Relaxed structures from a DFT study of a free-standing 1.17 nm thick (001) film of MoSi2 (I4/mmm); 9 atomic layers, both faces Si-terminated and cut 1.29 Å above the next Mo layer, with 9.7 N atoms/nm² adsorbed in an ordered layer on the top face

They can include metastable forms, forms that only their symmetry keeps from distorting, and reference structures, such as a clean host or a free molecule. Many lattices were held, and may come from another functional.

A film (3 Mo, 1 N and 6 Si atoms), relaxed in PBEsol:
10
Lattice="3.2033 0 0 0 3.2033 0 0 0 25.4" pbc="T T F"
Si 0.167 0.007 7.682
Mo 1.769 1.608 8.917
Si 0.168 0.006 10.179
Si 1.77 1.607 11.474
Mo 0.169 0.005 12.796
Si 1.771 1.606 14.071
Si 0.17 0.004 15.392
Mo 1.772 1.605 16.66
Si 0.17 0.003 17.967
N 1.771 0.002 18.546

A film (3 Mo, 1 N and 6 Si atoms), relaxed in r2SCAN:
10
Lattice="3.2033 0 0 0 3.2033 0 0 0 25.4" pbc="T T F"
Si 0.168 0.005 7.583
Mo 1.77 1.607 8.818
Si 0.168 0.005 10.082
Si 1.77 1.607 11.379
Mo 0.168 0.005 12.7
Si 1.77 1.607 13.974
Si 0.168 0.005 15.304
Mo 1.77 1.607 16.566
Si 0.168 0.005 17.895
N 0.168 1.607 18.466
